Formula  Space group  System  Method  Remark  Result
Ga2InAlO6  Cm, #8  -  GGA-PBEsol  -  crystal density 5.586 g/cm3; average nearest-neighbor distance 1.858 Å; a 12.53 Å; lattice constant b 3.110 Å; unit-cell parameter c 5.904 Å; lattice angle β of the conventional cell 102.9 degrees
Ga3Al2Sb5  Imm2, #44  (100)-oriented surface, 8.7 Å film  HSE06+D3(BJ)  -  E_vac − E_VBM 5.1 eV
LiKF2  I-42d, #122  -  GGA-PBE  -  crystal density 2.352 g/cm3; average nearest-neighbor distance 2.079 Å; a 5.736 Å; unit-cell parameter c 7.213 Å; average bond length from K to its 4 closest atoms 2.638 Å
InGa2As2Sb  Cm, #8  under -1% of biaxial strain in the (001) plane (on the ordered crystal's own axes)  PBE+D3  -  calculated gap between the highest occupied and lowest unoccupied levels 0.000 eV
CdHgSeTe  P3m1  (11-20) surface, 4.5 Å film  r²SCAN  -  E_vac − E_VBM 5.7 eV
diamond-cubic Ge  Fd-3m, #227  neutral interstitial H atom (H_i), 54-atom cell  GGA-PBEsol  doubtful  electronic density of states near the Fermi level (within about 0.4 eV) 0.083 states/eV per atom
ZrSn3S8  R-3m, #166  P on the S site (PS) (next to 3 Sn), 1 in 16  GGA-PBE  -  total spin magnetic moment of the cell 0.991 Bohr magnetons; highest spin moment of any atom 0.202 Bohr magnetons
Ba6SnSiO10  I-42m, #121  -  PBE0  doubtful: it includes the strain energy of another functional's geometry  mixing enthalpy with respect to I4/mcm Ba3SiO5 and I4/mcm Ba3SnO5 19.42 meV per atom